First-principles data

| crystal | symmetry | case | functional | remark | result |
|---|---|---|---|---|---|
| cubic TaN | No. 225 | self-supporting film (orientation (100), thickness 3.08 nm), at 300 K, for charge transport in the [001] direction in a slab of 14 atomic planes | PBEsol + non-self-consistent spin-orbit coupling on rescaled r²SCAN geometries | not checked against measurements; partly reconstructed from the ideal cut | ballistic-limit G/W (chemical potential shift Δμ = -0.2 eV) 46.9 G₀/nm; ballistic-limit G/W (chemical potential shift Δμ = -0.1 eV) 48.1 G₀/nm; ballistic-limit G/W (chemical potential shift Δμ = +0.1 eV) 47.4 G₀/nm; ballistic-limit G/W (chemical potential shift Δμ = +0.2 eV) 46.4 G₀/nm |
| cubic ScAl2 | No. 227 | self-supporting film (orientation (111), thickness 1.53 nm), atomic layers: 13, termination: Al on Sc (both faces), unrelaxed first interlayer spacing: 1.64 Å, temperature: 300 K, current direction: [10-1] | PBEsol on rescaled r²SCAN geometries | not checked against measurements | width-normalised Sharvin conductance GSh/W 7.97 G₀/nm; area-specific ballistic conductance G_bal/A 0.406 ×10¹⁵ S/m²; (G_bal/A)/(G_bal/A)_bulk 0.745; bulk-normalized conductivity (CRTA, same τ as bulk) 0.639 |
| Co | Fm-3m | free-standing 4 nm thick (111) film, 20 atomic layers, 300 K, current along [10-1] | RPBE on rescaled PBEsol geometries | not checked against measurements; a lower magnetic state may have been missed | width-normalised Sharvin conductance GSh/W 65.7 G₀/nm; area-specific ballistic conductance G_bal/A 1.24 ×10¹⁵ S/m²; (G_bal/A)/(G_bal/A)_bulk 0.778; bulk-normalized conductivity (CRTA, same τ as bulk) 0.792; relative contribution of the majority spin channel to the total ballistic conductance 41 % |
| trigonal Al3Pd2 | No. 164 | self-supporting film (orientation (11-20), thickness 0.84 nm), at 300 K, for charge transport in the [0001] direction in a slab of 4 atomic planes | RPBE on rescaled r²SCAN geometries | not checked against measurements | ballistic-limit G/W (chemical potential shift Δμ = -0.2 eV) 6.70 G₀/nm; ballistic-limit G/W (chemical potential shift Δμ = -0.1 eV) 6.63 G₀/nm; ballistic-limit G/W (chemical potential shift Δμ = +0.1 eV) 6.10 G₀/nm; ballistic-limit G/W (chemical potential shift Δμ = +0.2 eV) 6.09 G₀/nm |
| cubic Au | No. 225 | self-supporting film (orientation (111), thickness 5 nm), at 300 K, for charge transport in the [1-21] direction in a slab of 21 atomic planes | r2SCAN | not checked against measurements | ballistic-limit G/W (chemical potential shift Δμ = -0.2 eV) 52.0 G₀/nm; ballistic-limit G/W (chemical potential shift Δμ = -0.1 eV) 52.8 G₀/nm; ballistic-limit G/W (chemical potential shift Δμ = +0.1 eV) 54.0 G₀/nm; ballistic-limit G/W (chemical potential shift Δμ = +0.2 eV) 54.4 G₀/nm |
| Al3Ti | I4/mmm | free-standing 2.97 nm thick (112) film, D022 structure, 13 atomic layers, 300 K, current along [11-1] | r2SCAN | not checked against measurements; magnetic here, unlike the bulk, perhaps spuriously; functionals differ widely on its moments | width-normalised Sharvin conductance GSh/W 13.5 G₀/nm; area-specific ballistic conductance G_bal/A 0.352 ×10¹⁵ S/m²; (G_bal/A)/(G_bal/A)_bulk 0.683; bulk-normalized conductivity (CRTA, same τ as bulk) 0.460; relative contribution of the majority spin channel to the total ballistic conductance 50 % |
| orthorhombic TiSi2 | No. 63 | self-supporting film (orientation (010), thickness 4.28 nm), atomic layers: 31, termination: Si on Ti (both faces), unrelaxed first interlayer spacing: 1.99 Å, temperature: 300 K, current direction: [001] | r2SCAN | not checked against measurements | width-normalised Sharvin conductance GSh/W 22.8 G₀/nm; area-specific ballistic conductance G_bal/A 0.413 ×10¹⁵ S/m²; (G_bal/A)/(G_bal/A)_bulk 1.10; bulk-normalized conductivity (CRTA, same τ as bulk) 0.997 |
| tetragonal Al2Cu | No. 140 | self-supporting film (orientation (100), thickness 0.8 nm), 8-layer slab, Al-terminated on both sides, outermost Al–Al interlayer spacing 1.09 Å before relaxation, ordered H adlayer on the top surface at 3.5 atoms/nm², transport along [010] at 300 K | RPBE on rescaled r²SCAN geometries | not checked against measurements | ballistic-limit G/W (chemical potential shift Δμ = -0.2 eV) 7.16 G₀/nm; ballistic-limit G/W (chemical potential shift Δμ = -0.1 eV) 7.42 G₀/nm; ballistic-limit G/W (chemical potential shift Δμ = +0.1 eV) 7.08 G₀/nm; ballistic-limit G/W (chemical potential shift Δμ = +0.2 eV) 7.25 G₀/nm |
| hexagonal TaSi2 | No. 180 | self-supporting film (orientation (0001), thickness 1.09 nm), at 300 K, for charge transport in the [11-20] direction in a slab of 5 atomic planes | r2SCAN | not checked against measurements | width-normalised Sharvin conductance GSh/W 9.20 G₀/nm; area-specific ballistic conductance G_bal/A 0.653 ×10¹⁵ S/m²; (G_bal/A)/(G_bal/A)_bulk 1.75; bulk-normalized conductivity (CRTA, same τ as bulk) 1.41 |
| hexagonal Re | No. 194 | self-supporting film (orientation (0001), thickness 4.02 nm), at 300 K, for charge transport in the [11-20] direction in a slab of 18 atomic planes | RPBE on rescaled r²SCAN geometries | not checked against measurements; a lower magnetic state may have been missed | width-normalised Sharvin conductance GSh/W 52.8 G₀/nm; area-specific ballistic conductance G_bal/A 1.01 ×10¹⁵ S/m²; (G_bal/A)/(G_bal/A)_bulk 0.917; bulk-normalized conductivity (CRTA, same τ as bulk) 0.890 |
| cubic AlOs | No. 221 | self-supporting film (orientation (110), thickness 4.03 nm), at 300 K, for charge transport in the [1-10] direction in a slab of 19 atomic planes | RPBE on rescaled r²SCAN geometries | not checked against measurements | ballistic-limit G/W (chemical potential shift Δμ = -0.2 eV) 51.1 G₀/nm; ballistic-limit G/W (chemical potential shift Δμ = -0.1 eV) 48.8 G₀/nm; ballistic-limit G/W (chemical potential shift Δμ = +0.1 eV) 45.8 G₀/nm; ballistic-limit G/W (chemical potential shift Δμ = +0.2 eV) 43.5 G₀/nm |
| tetragonal Pt2Si | No. 139 | self-supporting film (orientation (101), thickness 2.96 nm), atomic layers: 27, termination: Pt on Si (both faces), unrelaxed first interlayer spacing: 0.82 Å, temperature: 300 K, current direction: [1-1-1] | PBEsol + non-self-consistent spin-orbit coupling on rescaled r²SCAN geometries | not checked against measurements | width-normalised Sharvin conductance GSh/W 16.9 G₀/nm; area-specific ballistic conductance G_bal/A 0.443 ×10¹⁵ S/m²; (G_bal/A)/(G_bal/A)_bulk 0.585; bulk-normalized conductivity (CRTA, same τ as bulk) 0.432 |
| cubic OsSi | No. 221 | self-supporting film (orientation (110), thickness 0.42 nm), at 300 K, for charge transport in the [001] direction in a slab of 2 atomic planes | PBEsol on rescaled r²SCAN geometries | not checked against measurements | ballistic-limit G/W (chemical potential shift Δμ = -0.2 eV) 6.07 G₀/nm; ballistic-limit G/W (chemical potential shift Δμ = -0.1 eV) 5.48 G₀/nm; ballistic-limit G/W (chemical potential shift Δμ = +0.1 eV) 6.00 G₀/nm; ballistic-limit G/W (chemical potential shift Δμ = +0.2 eV) 6.24 G₀/nm |
| tetragonal NbP | No. 109 | self-supporting film (orientation (100), thickness 0.67 nm), 4 layers of atoms, upper face decorated with ordered fluorine adatoms (2.6 nm⁻²), J ∥ [010], T = 300 K | r2SCAN | not checked against measurements | width-normalised Sharvin conductance GSh/W 2.91 G₀/nm; area-specific ballistic conductance G_bal/A 0.336 ×10¹⁵ S/m²; (G_bal/A)/(G_bal/A)_bulk 5.57; bulk-normalized conductivity (CRTA, same τ as bulk) 2.92; fraction of the adsorbate-free film's ballistic conductance along the same lattice direction 0.711 |
| Ni | Fm-3m | free-standing 0.8 nm thick (111) film, 4 atomic layers, 300 K, current along [1-21] | r²SCAN on rescaled PBEsol geometries | not checked against measurements | width-normalised Sharvin conductance GSh/W 15.1 G₀/nm; area-specific ballistic conductance G_bal/A 1.46 ×10¹⁵ S/m²; (G_bal/A)/(G_bal/A)_bulk 0.869; bulk-normalized conductivity (CRTA, same τ as bulk) 0.969; relative contribution of the majority spin channel to the total ballistic conductance 37 % |
| cubic ScAl3 | No. 221 | self-supporting film (orientation (110), thickness 1.3 nm), 9 atomic layers thick, Al-terminated top and bottom, top side covered with 4.2 ordered O adatoms per nm², current in the [1-10] direction at 300 K | r2SCAN | not checked against measurements | width-normalised Sharvin conductance GSh/W 5.86 G₀/nm; area-specific ballistic conductance G_bal/A 0.349 ×10¹⁵ S/m²; (G_bal/A)/(G_bal/A)_bulk 0.611; bulk-normalized conductivity (CRTA, same τ as bulk) 0.291; fraction of the adsorbate-free film's ballistic conductance along the same lattice direction 0.818 |
| trigonal Al3Cu2 | No. 164 | self-supporting film (orientation (11-20), thickness 0.41 nm), at 300 K, for charge transport in the [1-100] direction in a slab of 2 atomic planes | PBEsol on rescaled r²SCAN geometries | not checked against measurements | ballistic-limit G/W (chemical potential shift Δμ = -0.2 eV) 4.18 G₀/nm; ballistic-limit G/W (chemical potential shift Δμ = -0.1 eV) 4.18 G₀/nm; ballistic-limit G/W (chemical potential shift Δμ = +0.1 eV) 4.43 G₀/nm; ballistic-limit G/W (chemical potential shift Δμ = +0.2 eV) 4.08 G₀/nm |
| Ru | P63/mmc | free-standing 2.99 nm thick (0001) film, 14 atomic layers, with 7.9 F atoms/nm² adsorbed in an ordered layer on the top face, 300 K, current along [11-20] | RPBE on rescaled r²SCAN geometries | not checked against measurements | width-normalised Sharvin conductance GSh/W 52.0 G₀/nm; area-specific ballistic conductance G_bal/A 1.34 ×10¹⁵ S/m²; (G_bal/A)/(G_bal/A)_bulk 0.931; bulk-normalized conductivity (CRTA, same τ as bulk) 0.747; fraction of the adsorbate-free film's ballistic conductance along the same lattice direction 0.903 |
| cubic TaC | No. 225 | self-supporting film (orientation (100), thickness 1.79 nm), at 300 K, for charge transport in the [011] direction in a slab of 8 atomic planes | PBEsol on rescaled r²SCAN geometries | not checked against measurements | ballistic-limit G/W (chemical potential shift Δμ = -0.2 eV) 21.8 G₀/nm; ballistic-limit G/W (chemical potential shift Δμ = -0.1 eV) 22.7 G₀/nm; ballistic-limit G/W (chemical potential shift Δμ = +0.1 eV) 25.1 G₀/nm; ballistic-limit G/W (chemical potential shift Δμ = +0.2 eV) 26.1 G₀/nm |
| hexagonal NbSi2 | No. 180 | self-supporting film (orientation (0001), thickness 1.1 nm), at 300 K, for charge transport in the [11-20] direction in a slab of 5 atomic planes | PBEsol on rescaled r²SCAN geometries | not checked against measurements | ballistic-limit G/W (chemical potential shift Δμ = -0.2 eV) 7.43 G₀/nm; ballistic-limit G/W (chemical potential shift Δμ = -0.1 eV) 7.71 G₀/nm; ballistic-limit G/W (chemical potential shift Δμ = +0.1 eV) 6.91 G₀/nm; ballistic-limit G/W (chemical potential shift Δμ = +0.2 eV) 6.87 G₀/nm |
| hexagonal WC | No. 187 | self-supporting film (orientation (0001), thickness 1.28 nm), 9 atomic layers thick, W-terminated top and bottom, top side covered with 6.8 ordered F adatoms per nm², current in the [1-100] direction at 300 K | PBEsol + non-self-consistent spin-orbit coupling on rescaled r²SCAN geometries | not checked against measurements | ballistic-limit G/W (chemical potential shift Δμ = -0.2 eV) 6.04 G₀/nm; ballistic-limit G/W (chemical potential shift Δμ = -0.1 eV) 6.27 G₀/nm; ballistic-limit G/W (chemical potential shift Δμ = +0.1 eV) 6.46 G₀/nm; ballistic-limit G/W (chemical potential shift Δμ = +0.2 eV) 6.50 G₀/nm |
| trigonal Al3Pt2 | No. 164 | self-supporting film (orientation (01-12), thickness 0.21 nm), at 300 K, for charge transport in the [2-1-10] direction in a slab of 3 atomic planes | PBEsol + non-self-consistent spin-orbit coupling on rescaled r²SCAN geometries | not checked against measurements; very sensitive to the Fermi level | ballistic-limit G/W (chemical potential shift Δμ = -0.2 eV) 2.91 G₀/nm; ballistic-limit G/W (chemical potential shift Δμ = -0.1 eV) 1.67 G₀/nm; ballistic-limit G/W (chemical potential shift Δμ = +0.1 eV) 3.09 G₀/nm; ballistic-limit G/W (chemical potential shift Δμ = +0.2 eV) 4.04 G₀/nm |
| cubic Al2Pt | No. 225 | self-supporting film (orientation (100), thickness 3.15 nm), 21 atomic planes, both outermost planes Al, [001] transport at 300 K | r2SCAN | not checked against measurements | width-normalised Sharvin conductance GSh/W 31.9 G₀/nm; area-specific ballistic conductance G_bal/A 0.785 ×10¹⁵ S/m²; (G_bal/A)/(G_bal/A)_bulk 0.852; bulk-normalized conductivity (CRTA, same τ as bulk) 0.773 |
| cubic ZrN | No. 225 | self-supporting film (orientation (100), thickness 2.29 nm), at 300 K, for charge transport in the [001] direction in a slab of 10 atomic planes | RPBE on rescaled r²SCAN geometries | not checked against measurements | width-normalised Sharvin conductance GSh/W 28.5 G₀/nm; area-specific ballistic conductance G_bal/A 0.958 ×10¹⁵ S/m²; (G_bal/A)/(G_bal/A)_bulk 0.930; bulk-normalized conductivity (CRTA, same τ as bulk) 0.839 |
| Os | P63/mmc | free-standing 1.08 nm thick (0001) film, 5 atomic layers, with 7.7 N atoms/nm² adsorbed in an ordered layer on the top face, 300 K, current along [1-100] | PBEsol on rescaled r²SCAN geometries | not checked against measurements | width-normalised Sharvin conductance GSh/W 17.0 G₀/nm; area-specific ballistic conductance G_bal/A 1.22 ×10¹⁵ S/m²; (G_bal/A)/(G_bal/A)_bulk 1.08; bulk-normalized conductivity (CRTA, same τ as bulk) 0.732; fraction of the adsorbate-free film's ballistic conductance along the same lattice direction 0.773 |
| tetragonal HfAl3 | No. 139 | self-supporting film (orientation (112), thickness 1.17 nm), D022 structure, 5 atomic planes, 300 K, transport direction [11-1] | r2SCAN | not checked against measurements | ballistic-limit G/W (chemical potential shift Δμ = -0.2 eV) 5.62 G₀/nm; ballistic-limit G/W (chemical potential shift Δμ = -0.1 eV) 5.43 G₀/nm; ballistic-limit G/W (chemical potential shift Δμ = +0.1 eV) 6.99 G₀/nm; ballistic-limit G/W (chemical potential shift Δμ = +0.2 eV) 6.82 G₀/nm |
| orthorhombic PdSi | No. 62 | self-supporting film (orientation (100), thickness 1.68 nm), atomic layers: 24, termination: Si on Pd (both faces), unrelaxed first interlayer spacing: 0.97 Å, temperature: 300 K, current direction: [001] | RPBE on rescaled r²SCAN geometries | not checked against measurements | width-normalised Sharvin conductance GSh/W 6.94 G₀/nm; area-specific ballistic conductance G_bal/A 0.317 ×10¹⁵ S/m²; (G_bal/A)/(G_bal/A)_bulk 0.717; bulk-normalized conductivity (CRTA, same τ as bulk) 0.425 |
| orthorhombic ZrSi2 | No. 63 | self-supporting film (orientation (110), thickness 1.91 nm), [001] transport at 300 K, 32-atomic-layer slab with two Si-terminated surfaces, each cleaved 0.37 Å above the underlying Si layer | PBEsol + non-self-consistent spin-orbit coupling on rescaled r²SCAN geometries | not checked against measurements | ballistic-limit G/W (chemical potential shift Δμ = -0.2 eV) 5.18 G₀/nm; ballistic-limit G/W (chemical potential shift Δμ = -0.1 eV) 5.49 G₀/nm; ballistic-limit G/W (chemical potential shift Δμ = +0.1 eV) 5.73 G₀/nm; ballistic-limit G/W (chemical potential shift Δμ = +0.2 eV) 6.05 G₀/nm |
| orthorhombic RhSi | No. 62 | self-supporting film (orientation (001), thickness 1.28 nm), atomic layers: 16, termination: Si on Rh (both faces), unrelaxed first interlayer spacing: 0.93 Å, temperature: 300 K, current direction: [010] | r2SCAN | not checked against measurements | width-normalised Sharvin conductance GSh/W 8.47 G₀/nm; area-specific ballistic conductance G_bal/A 0.514 ×10¹⁵ S/m²; (G_bal/A)/(G_bal/A)_bulk 1.36; bulk-normalized conductivity (CRTA, same τ as bulk) 1.24 |
| cubic CoSi2 | No. 225 | self-supporting film (orientation (110), thickness 1.13 nm), 6 layers of atoms, upper face decorated with ordered nitrogen adatoms (5 nm⁻²), J ∥ [001], T = 300 K | RPBE on rescaled r²SCAN geometries | not checked against measurements | ballistic-limit G/W (chemical potential shift Δμ = -0.2 eV) 5.83 G₀/nm; ballistic-limit G/W (chemical potential shift Δμ = -0.1 eV) 5.55 G₀/nm; ballistic-limit G/W (chemical potential shift Δμ = +0.1 eV) 7.76 G₀/nm; ballistic-limit G/W (chemical potential shift Δμ = +0.2 eV) 7.03 G₀/nm |
| cubic Al2Au | No. 225 | self-supporting film (orientation (111), thickness 0.69 nm), atomic layers: 6, termination: Al on Au (both faces), unrelaxed first interlayer spacing: 0.87 Å, temperature: 300 K, current direction: [10-1] | r2SCAN | not checked against measurements | width-normalised Sharvin conductance GSh/W 7.56 G₀/nm; area-specific ballistic conductance G_bal/A 0.845 ×10¹⁵ S/m²; (G_bal/A)/(G_bal/A)_bulk 1.19; bulk-normalized conductivity (CRTA, same τ as bulk) 0.776 |
| cubic Cu | No. 225 | self-supporting film (orientation (110), thickness 1.14 nm), 9 layers of atoms, upper face decorated with ordered oxygen adatoms (5.5 nm⁻²), J ∥ [1-10], T = 300 K | RPBE on rescaled r²SCAN geometries | not checked against measurements | width-normalised Sharvin conductance GSh/W 9.69 G₀/nm; area-specific ballistic conductance G_bal/A 0.643 ×10¹⁵ S/m²; (G_bal/A)/(G_bal/A)_bulk 0.575; bulk-normalized conductivity (CRTA, same τ as bulk) 0.387; fraction of the adsorbate-free film's ballistic conductance along the same lattice direction 0.562 |